| Crystal | Space group | Theory | Shear modulus [GPa] | Young's modulus [GPa] |
|---|---|---|---|---|
| tetradymite (Bi2Te2S) | R-3m | r²SCAN+D4 | 17 | 42 |
| O6SnV2 | P4_2/mnm, #136 | r2SCAN | 119 | 308 |
| Ru3Si7 | Im-3m, #229 | PBEsol | 20 | 57 |
| FeGe3Mn2 | Cmmm, #65 | r2SCAN | 84 | 206 |
| Co2La3Sn7 | Cmmm, #65 | r2SCAN | 40 | 102 |
| Hf2Te | C2/m, #12 | PBEsol | 44 | 113 |
| Li3MoO4 | P-1, #2 | r2SCAN | 63 | 155 |
| TlIn3S5 | C2/m | r²SCAN+rVV10 | 19 | 49 |
| Co7Ga3 | C2/m, #12 | r2SCAN | 89 | 231 |
| pyrite-type Se2Zn | Pa-3, #205 | r2SCAN | 30 | 79 |
| Ga2LaMg3 | C2/m, #12 | r2SCAN | 35 | 86 |
| columbite-type MgNb2O6 | - | r2SCAN | 76 | 195 |
| NdAu6Si2 | P4/mmm | r2SCAN | 29 | 81 |
| Ag2GeS3SeZn | Cm, #8 | r2SCAN | 20 | 54 |
| BaTi2As2O | P4/mmm | r2SCAN | 43 | 111 |
| N2ScTa | P6_3/mmc, #194 | r2SCAN | 212 | 512 |